Computed values

We ran r2SCAN on a (10$\bar{1}$1)-oriented surface of yttrium magnesium sulfide Y$_{2}$MgS$_{3}$ [P$\bar{3}$m1, #164] and found that its surface energy γ is 0.80 J/m².
We ran r2SCAN on the (010) surface of Hf2Sn [Pnma] and found that its surface energy γ is 1.65 J/m².
We ran r²SCAN+rVV10 on a (111)-oriented surface of barium cadmium arsenide Ba$_{2}$Cd$_{2}$As$_{3}$ [C2/m, #12] and found that its surface energy γ is 0.65 J/m².
We ran r²SCAN+rVV10 on a (130)-oriented surface of SrMgIn$_{2}$ intermetallic [Cmcm, #63] and found that its surface energy γ is 0.73 J/m².